According to HSE06+BSE, the aluminum tungsten oxide Al<sub>2</sub>WO<sub>6</sub> (P-31m, #162) has a binding energy of the lowest direct exciton of 1.000 eV, an energy of the lowest bright exciton of 3.481 eV and a refractive index at 589 nm with excitons of 2.330. According to PET-OMAD-S (machine-learned potential), the tungsten molybdenum nitride WMoN (P2/m, #10) has a volume of 11.7 Å³/atom. According to PET-MAD-S 1.6+D3(BJ) (machine-learned potential), AgYBaSSe<sub>2</sub> (Cmcm, #63) has a volume of 25.6 Å³/atom. At the r2SCAN meta-GGA level, Hf<sub>4</sub>Te<sub>3</sub>Se (I4mm, #107) (remark: doubtful: it includes the strain energy of another functional's geometry) shows an energy of mixing from HfTe and HfSe in the P4/nmm structure of 10.77 meV/atom. At the PET-OMAD-S (machine-learned potential) level, the indium gallium aluminum arsenide In<sub>2</sub>GaAlAs<sub>4</sub> (P-4m2, #115) shows a shear modulus (Hill average) of 28.72 GPa, a Young's modulus (Hill average) of 74.16 GPa, an elastic constant C11 of 105.9 GPa, an elastic constant C12 of 24.98 GPa, an elastic constant C13 of 46.40 GPa and an elastic constant C33 of 84.86 GPa. According to r2SCAN meta-GGA, the W-Cu-Al compound WCu<sub>4</sub>Al<sub>3</sub> (P4/mmm, #123) (remark: doubtful) has a phonon-limited resistivity at 300 K of 19.7 μΩ cm. At the DFT (PBEsol) level, Mo4GaGe (P4/mmm) shows a resistivity times mean free path, ρλ (in the basal plane) of 9.998 10⁻¹⁶ Ω m², a resistivity times mean free path, ρλ (along c) of 10.47 10⁻¹⁶ Ω m², a Poisson's ratio (Hill average) of 0.328, a longitudinal speed of sound in a polycrystal of 5.894 km/s, a transverse speed of sound in a polycrystal of 2.979 km/s and an elastic Debye temperature of 403.9 K. At the DFT (PBEsol) level, the cesium rubidium selenide CsRbSe (F-43m, #216) shows a Poisson's ratio (Hill average) of 0.325, a longitudinal speed of sound in a polycrystal of 2.461 km/s, a transverse speed of sound in a polycrystal of 1.253 km/s and an elastic Debye temperature of 117.5 K.